Calculated properties

When PbSiCl$_{6}$ (C2) (uniaxially strained by -2.4% along [100]) is calculated with MACE-MPA-0+D3(BJ) (machine-learned potential), the strain energy is 0.631 meV atom⁻¹ and the longitudinal stress in uniaxial tension (+) or compression (−) is -0.302 GPa.
When rutile (TiO$_{2}$) (+3% biaxial strain parallel to (100)) is calculated with DFT-r2SCAN, the strain energy is 20.31 meV atom⁻¹ and the average in-plane stress (tensile positive) is 10.49 GPa.
We ran Tersoff (force field) on GeSi5 (Imm2) (+3% uniaxial strain along [001], other dimensions held) and found that its strain energy is 7.915 meV atom⁻¹ and its longitudinal stress in uniaxial tension (+) or compression (−) is 4.081 GPa.
We ran DFT-PBEsol on CsW$_{3}$Cl$_{9}$ (P$\bar{3}$) (under biaxial strain of +1.6% in the (0001) plane, other dimensions fixed) and found that its strain energy is 0.435 meV atom⁻¹ and its average in-plane stress (tensile positive) is 0.312 GPa.
We ran DFT-PBEsol on Zr$_{3}$N$_{2}$O$_{3}$ (Cmcm) (+1% [001] uniaxial strain, lateral dimensions fixed) and found that its strain energy is 1.260 meV atom⁻¹ and its longitudinal stress in uniaxial tension (+) or compression (−) is 3.007 GPa.
We ran PET-MAD-S 1.6 (machine-learned potential) on Cs2CdPbBr6 (P4/mmm) (-1.5% biaxial strain in the (100) plane) and found that its strain energy is 3.172 meV atom⁻¹ and its average in-plane stress (tensile positive) is -0.917 GPa.
We ran SevenNet-0 (machine-learned potential) on α-WB (I4$_{1}$/amd) (uniaxially strained by -2% along [110]) and found that its strain energy is 1.251 meV atom⁻¹ and its longitudinal stress in uniaxial tension (+) or compression (−) is -1.898 GPa.
We ran DFT-PBE on a sheet of HfZrO$_{3}$Te (+1% uniaxial strain along the shortest lattice vector) and found that its strain energy is 0.849 meV atom⁻¹ and its 2D uniaxial stress σ (positive in tension) is 1.345 N/m.
We ran DFT (LDA) on NaZnAs (P4/nmm) (+2.25% biaxial strain in the (001) plane, other dimensions held) and found that its strain energy is 7.789 meV atom⁻¹ and its average in-plane stress (tensile positive) is 2.745 GPa.
We ran non-SCC DFTB (tight binding) on α-cristobalite SiO$_{2}$ (P4$_{1}$2$_{1}$2) (uniaxially strained by +1% along [110]) and found that its strain energy is 0.261 meV atom⁻¹ and its longitudinal stress in uniaxial tension (+) or compression (−) is 0.629 GPa.
When Ga5As4Sb (Cm) (+4.5% uniaxial strain along [010], other dimensions held) is calculated with PET-OMat-S (machine-learned potential), the strain energy is 16.00 meV atom⁻¹ and the longitudinal stress in uniaxial tension (+) or compression (−) is 4.336 GPa.
We ran PET-OMat-S (machine-learned potential) on CoNiCu2 (Pmm2) (+0.5% uniaxial strain along [001]) and found that its strain energy is 0.183 meV atom⁻¹ and its longitudinal stress in uniaxial tension (+) or compression (−) is 1.022 GPa.
When Ba$_{3}$TaTi$_{2}$O$_{9}$ (P4/mmm) (uniaxially strained by -1.5% along [110]) is calculated with MACE-MPA-0 (machine-learned potential), the strain energy is 2.346 meV atom⁻¹ and the longitudinal stress in uniaxial tension (+) or compression (−) is -3.695 GPa.
We ran DFT-r2SCAN on ordered Zn$_{0.5}$Hg$_{0.5}$Se$_{0.75}$Te$_{0.25}$ (Pm) (uniaxially strained by -2.4% along [100]) and found that its strain energy is 3.699 meV atom⁻¹ and its longitudinal stress in uniaxial tension (+) or compression (−) is -1.801 GPa.
We ran DFT-PBEsol on BaPbLaPO$_{6}$ (F$\bar{4}$3m) (under biaxial strain of +3% in the (001) plane, other dimensions fixed) (remark: doubtful) and found that its strain energy is 24.36 meV atom⁻¹.
We ran SevenNet-l3i5 (machine-learned potential) on CdZn3Te4 (P3m1) (+1.5% uniaxial strain along [0001], other dimensions held) and found that its strain energy is 1.771 meV atom⁻¹ and its longitudinal stress in uniaxial tension (+) or compression (−) is 1.191 GPa.
When ordered Sn$_{0.25}$Si$_{0.75}$C (P3m1) (under biaxial strain of +3% in the (0001) plane, other dimensions fixed) is calculated with LAK, the strain energy is 30.95 meV atom⁻¹ and the average in-plane stress (tensile positive) is 13.16 GPa.
When pyrochlore-type La$_{2}$Zr$_{2}$O$_{7}$ (uniaxially strained by -1% along [110]) is calculated with PET-MAD-S 1.6 (machine-learned potential), the strain energy is 1.020 meV atom⁻¹ and the longitudinal stress in uniaxial tension (+) or compression (−) is -2.303 GPa.
We ran PET-OMat-S (machine-learned potential) on ordered Sn$_{0.75}$Ge$_{0.25}$O$_{2}$ (C2/m) (uniaxially strained by -2.4% along [010]) and found that its strain energy is 6.856 meV atom⁻¹ and its longitudinal stress in uniaxial tension (+) or compression (−) is -7.788 GPa.
When ordered Ge$_{0.625}$Si$_{0.375}$ (P3m1) (+1% biaxial strain parallel to (0001)) is calculated with AM05, the strain energy is 2.536 meV atom⁻¹ and the average in-plane stress (tensile positive) is 1.821 GPa.
When W2NbCrN4 (P3m1) (-1% biaxial strain in the (0001) plane) is calculated with CHGNet 0.3.0 (machine-learned potential), the strain energy is 3.004 meV atom⁻¹ and the average in-plane stress (tensile positive) is -4.479 GPa.
When Sn$_{3}$Sb$_{2}$Te$_{6}$ (C2/m) (+0.5% biaxial strain parallel to (010)) is calculated with PET-OMAD-S (machine-learned potential), the strain energy is 0.466 meV atom⁻¹ and the average in-plane stress (tensile positive) is 0.471 GPa.
We ran DFT-PBE on ordered Sn$_{0.3}$Ge$_{0.4}$Si$_{0.3}$ (Cm) (under biaxial strain of +1.6% in the (100) plane, other dimensions fixed) and found that its strain energy is 5.364 meV atom⁻¹ and its average in-plane stress (tensile positive) is 2.066 GPa.
When ScCdInO$_{4}$ (R3m) (+1.6% biaxial strain parallel to (0001)) is calculated with DFT-PBEsol, the strain energy is 5.311 meV atom⁻¹ and the average in-plane stress (tensile positive) is 3.989 GPa.